Computed values

r2SCAN meta-GGA predicts that MgRh2Al2 in P4/mbm has a principal EFG component V_zz at the Mg site of 1.08 ×10²¹ V/m², an asymmetry parameter η of the Mg EFG tensor of 0.00, an absolute value of eQV_zz/h at the magnesium nucleus of 5.19 MHz, a frequency of the uppermost Mg NQR line of 1.56 MHz, a principal EFG component V_zz at the Rh site of -10.2 ×10²¹ V/m² and an asymmetry parameter η of the Rh EFG tensor of 0.11.